With r2SCAN, we obtain for an O atom (neighbours Ga at 1.86 Å (which has 4 O), Zn at 1.95 Å (4 O), In at 2.09 Å (3 O); 3.37 Å from the defect) at an O vacancy holding one H (charge 0; as H on metal; the missing O was bonded to 2 In and 1 Ga; nearest metals Ga at 1.6 Å, In at 2.3 Å, In at 3.2 Å, Ga at 3.3 Å and In at 3.6 Å) in amorphous InGaZnO4 of low density (4.75 g/cm³) (remark: not checked against measurements; a learned potential made the glass; this form is never the stable one in HSE06) a ¹⁷O isotropic hyperfine coupling constant of -106 MHz, a ¹⁷O hyperfine tensor eigenvalue closest to zero of -93.0 MHz, a ¹⁷O hyperfine principal value (intermediate in magnitude) of -94.0 MHz and a largest-magnitude ¹⁷O A-tensor principal component of -131 MHz.